Computed values

aqueous conversion of AsCl₂(OH) and H₂O into the AsCl₂(OH)₂⁻ anion and H⁺ by ωB97M-V/SMD//B3LYP-D4 with no outer waters and a literature proton hydration energy (remark: this method missed its lab check; the method's mean absolute error on like measurements is 4.1 log units) => ionisation constant pKa at 25 °C 0.6, standard free energy of reaction (ΔG°_r, 25 °C) 3.4 kJ/mol
C₂F₆ → C₂F₅ + F (gas phase), parent molecule: hexafluoroethane by ωB97M-V//ωB97X-D3(BJ) (remark: not checked against measurements) => bond dissociation energy (BDE) at 0 K 5.38 eV
bare W(110), surface W atom (bonded to H and 10 W, and to C of the adsorbate; 0.1 Å above the adsorbate-free surface's top heavy atom; one of 4 alike) beside intact adsorbed RuCp2, coverage 0.88 per nm² by r2SCAN on r2SCAN+rVV10 geometries (remark: partly dissociated, with a bond stretched by over 18%) => Bader atomic charge q(W) in the electronic ground state 0.17 e, W Bader charge (core-hole state, incl. hole charge) -0.42 e, spread of the W 4f7/2 initial-state shifts across like atoms (highest minus lowest) 0.34 eV
gaseous GaMe2Cl, name: chlorodimethylgallium by B2GP-PLYP-D3(BJ)//ωB97X-D3(BJ) => VIE 10.04 eV
otherwise H-covered Si(001)-2×1, band of the Ge-Si stretch of SiH3 bonded to Ge (one mode per cell) at the reacting site after the step SiH3CH3(g) → SiH3* + CH3* (at the two atoms of one dimer (bare Ge and bare Ge)), 2.4 nm² cell by r2SCAN+rVV10 (remark: the product may have lower forms) => harmonic frequency 352 cm-1, harmonic wavenumber ν̃ of the deuterated analogue (D instead of H) 340 cm-1
reaction of the silicon oxynitride model cluster Si(NH₂)₂(OH)-OSiH₃ with HF and H₃O⁺ in water to break the Si–O bond, 3 additional explicit water molecules, 1 M preassociated etchant, associative pathway by LC-ωPBE-D3(BJ)/SMD//B3LYP-D4 (remark: this method missed its lab check; in ωB97M-V/SMD it lies below a neighboring minimum, so is no barrier from that side) => fourth transition-state free energy with respect to infinitely separated reactants (2 hydrogen transfers, 25 °C) -84.6 kJ/mol, Gibbs energy change from the isolated reactants to the fifth transition state (H transfer) at 25 °C -87.1 kJ/mol
the gas-phase dissociative ionization e⁻ + AlMe(OH2) → AlMe + H2O⁺ + 2 e⁻ by PBE0-D3(BJ)//ωB97X-D3(BJ) (remark: not checked against measurements) => thermochemical threshold at 0 K 12.71 eV
O-site N dopant in a-In₂O₃, on the site of a host O formerly bound to In (2.12 Å), In (2.13 Å), In (2.26 Å) and In (2.36 Å) by HISS (remark: a learned potential made the glass; not checked against measurements, and a related check on crystals missed; a single hole may be bound too weakly; one site in one model) => E_CBM - E(+1/0) 1.01 eV, E_CBM - E(0/-1) 0.99 eV, E(+1/0) - E_VBM 1.82 eV, E(0/-1) - E_VBM 1.84 eV
zinc-blende GeSi (#216), O_Ge, ordered model, charge state 0, off-center O after relaxation, akin to a vacancy–interstitial complex, defect density 1e20 cm^-3 by PBEsol (partly with r2SCAN force constants) + T-matrix and Boltzmann transport (remark: the same calculation in r2SCAN missed its lab check; from a small supercell, whose images affect the defect strongly; the real, disordered material conducts heat much less well; sensitive to a small gap between the defect's levels) => mean phonon-defect scattering rate τ⁻¹ at 0.5 THz from the mass perturbation V_M alone 0.0071 ns⁻¹, mean phonon-defect scattering rate τ⁻¹ at 1 THz from the mass perturbation V_M alone 0.11 ns⁻¹, mean phonon-defect scattering rate τ⁻¹ at 1.5 THz from the mass perturbation V_M alone 0.60 ns⁻¹, mean phonon-defect scattering rate τ⁻¹ at 2 THz from the mass perturbation V_M alone 2.3 ns⁻¹, mean phonon-defect scattering rate τ⁻¹ at 3 THz from the mass perturbation V_M alone 24 ns⁻¹, mean phonon-defect scattering rate τ⁻¹ at 4 THz from the mass perturbation V_M alone 58 ns⁻¹
monoclinic HfO₂ (1̄11) surface after fluorination (18.3 × 10¹⁴ F atoms/cm²), surface Hf atom (bonded to 3 O and 5 F; 2.1 Å below the adsorbate-free surface's top heavy atom) beside intact adsorbed HfCl4, θ = 0.76 nm⁻² by HSE06 ΔSCF on r2SCAN+rVV10 geometries (remark: its lab check passed, but had no case like this; the surface is metastable, as it has a lower form; partly dissociated, with a bond stretched by over 18%; a bond of the surface opens; less sure for a transition metal in a compound) => Hf 4f7/2 CLS relative to the substrate component 1.18 eV
(101)-oriented α-cristobalite SiO₂ with a single-silanol surface concentration of 4.9 × 10¹⁴ cm⁻², N atom (in C7H12HfNO2; bonded to 2 C and Hf; accepting an H bond from O) of the adsorbed product of the step O-Hf(C5H5)(NMe2)2* + H2O2 → O-Hf(C5H5)(NMe2)(OOH)* + HNMe2 (earlier: HfCp(NMe2)3 binds at O-H and loses NMe2 as HNMe2), θ = 0.61 nm⁻² by HSE06 ΔSCF on r2SCAN+rVV10 geometries (remark: its lab check passed, but had no case like this; the product may have lower forms) => binding energy E_b of the nitrogen 1s level with respect to the vacuum level of the surface without adsorbates (calibrated to one measured line) 403.27 eV
solid-phase SiH₄, molecular crystal, space group P212121, 4 formula units per primitive cell, hypothetical packing copied from the Ge analogue by rev-vdW-DF2 (remark: this method missed its lab check on differences between like compounds; melting and decomposition are ignored; the crystal has an imaginary mode; this functional's sublimation energies depend on the pseudopotentials) => log10 vapour pressure (Pa) at -175 °C 1.5, log10 vapour pressure (Pa) at -125 °C 4.9, log10 vapour pressure (Pa) at 25 °C 8.0, temperature giving 1 Torr saturation vapor pressure over the solid 104 K